Calculated properties

clean W(110), reaction [C3H2N2]H* + MoCl5 → [C3H2N2]MoCl4* + HCl at a full inhibitor layer of imidazole (bound by imidazole → C3H3N2* + ½ H2; 6.1 per nm²), 1.48 nm² cell; rev-vdW-DF2//r2SCAN+rVV10 (remark: not checked against measurements; from a constrained structure, not a true saddle); transition-state energy (relative to the separated reactants) -0.48 eV
amorphous HfO2 film surface with an areal OH density of 6.7/nm², reaction [C6H5O3P]H* + HfCl4 → [C6H5O3P]HfCl3* + HCl at a full inhibitor layer of phenylphosphonic acid (bound by PhPO3H2 + OH* → PC6H5O3* + H* + H2O; 3.3 per nm²), less one molecule per cell,, 1.19 nm² cell, gas at 10 Pa; transition-state theory on ωB97M-V//r2SCAN+rVV10 (remark: not checked against measurements; one patch of a glass that a learned potential made; with estimated vibrations); log10 of the net rate per site in s⁻¹, ignoring competing reactions (150 °C) 3.8; log10 of the net rate per site in s⁻¹, ignoring competing reactions (250 °C) 4.1; log10 of the net rate per site in s⁻¹, ignoring competing reactions (350 °C) 4.1
TiN (100), bare, reaction Ru(EtCp)2 → C14H17Ru* + H* (by C-H scission, on the surface's metal atoms; Ru(EtCp)2 = bis(ethylcyclopentadienyl)ruthenium) at a full inhibitor layer of octylphosphonic acid (bound by OctPO3H2 → PC8H18O3* + ½ H2; 5.0 per nm²), less one molecule per cell,, 1.78 nm² cell; rev-vdW-DF2//r2SCAN+rVV10 (remark: not checked against measurements; a lower path may exist; from a constrained structure, not a true saddle; its electronic state is in doubt); activation barrier (from the adsorbed state) 3.76 eV
bare cubic TaN(100), distorted, reaction HfCp2Cl2 → Hf(C5H5)2Cl* + Cl* (HfCp2Cl2 = dichlorobis(cyclopentadienyl)hafnium), 1.54 nm² cell, gas at 10 Pa; transition-state theory on rev-vdW-DF2//r2SCAN+rVV10 (remark: this method missed its lab check on sticking probabilities; a structure isn't fully relaxed; its electronic state is in doubt; the ideal slab's distortion is peculiar to this cell); Arrhenius activation energy of the reaction from the adsorbed state (250 °C) 0.31 eV; log10 of the rate constant of the reaction from the adsorbed state in s⁻¹ (250 °C) 9.6; log10 of the reverse rate constant in s⁻¹ (250 °C) 7.5; log10 of the forward rate per site in s⁻¹, ignoring the reverse reaction (250 °C) 4.1
amorphous MoO3 with 4.1 OH per nm² (a model of molybdenum's native oxide), carrying the product of Mo(MeCp)(CO)2(NO) → Mo(MeCp)(CO)(NO)* + CO, reaction Mo(MeCp)(CO)(NO)* + H2 → MoH(CO)(NO)* + MeCpH, 1.46 nm² cell; optB88-vdW//r2SCAN+rVV10 (remark: not checked against measurements; one patch of a glass that a learned potential made; the precursor's own reaction is doubtful); reaction energy (from the separated reactants to the adsorbed products) 0.51 eV
clean Cu(111), reaction Hf(OiPr)4 → C12H27HfO4* + H* (by C-H scission; Hf(OiPr)4 = tetraisopropoxohafnium) at a full inhibitor layer of acetylacetone (enol) (bound by Hacac → C5H7O2* + ½ H2; 2.7 per nm²), 1.48 nm² cell, gas at 10 Pa; transition-state theory on r2SCAN+rVV10 (remark: not checked against measurements; an unconfirmed saddle; the inhibitors move aside, over an unknown barrier; with estimated vibrations); log10 of the prefactor of the reaction from the adsorbed state in s⁻¹ (250 °C) 13.7; log10 of the rate constant of the reaction from the adsorbed state in s⁻¹ (250 °C) 4.6
(NH2 + H)/Si(100)-(2×1) (1 NH2 and 1 H per dimer, all NH2 on the same side of the row), reaction [C4H9S]* + HfCl4 → Cl* + [C4H9S]HfCl3 at a full inhibitor layer of butanethiol (bound by BuSH + NH2* → C4H9S* + NH3; 3.4 per nm²), less one molecule per cell,, 1.18 nm² cell, gas at 10 Pa; transition-state theory on HSE06-D3(BJ)//r2SCAN+rVV10 (remark: not checked against measurements; an unconfirmed saddle; the separated products may be too high; with estimated vibrations); log10 of the net rate per site in s⁻¹, ignoring competing reactions (150 °C) -7.5; log10 of the net rate per site in s⁻¹, ignoring competing reactions (250 °C) -2.2; log10 of the net rate per site in s⁻¹, ignoring competing reactions (350 °C) 0.2
clean Ru(0001), reaction C8H18O3P* + H2O → OctPO3H2 + OH* at a full inhibitor layer of octylphosphonic acid (bound by OctPO3H2 → PC8H18O3* + ½ H2; 5.7 per nm²), 1.57 nm² cell; r2SCAN+rVV10 (remark: this method missed its lab check on layers' densities and losses; other bonds change too); reaction energy (from the separated reactants to the separated products) 2.16 eV